* CaCd2C3N6(010) (space group C2/m, #12), 16.0 Å thick film: CHGNet 0.3.0 (machine-learned potential) surface energy γ 0.23 J m-2
* orthorhombic platinum monosilicide(001) (space group Pnma, #62), 8.9 Å thick film: PET-OMat-S (machine-learned potential) surface energy γ 1.37 J m-2